Simulation summary

[HSE] PbSeO3 (No. 11): theoretical band gap Eg = 4.2 eV [measured: band gap = 3.17 eV]
[r2SCAN+rVV10] LuRh3 (No. 221): theoretical band gap Eg = 0.0 eV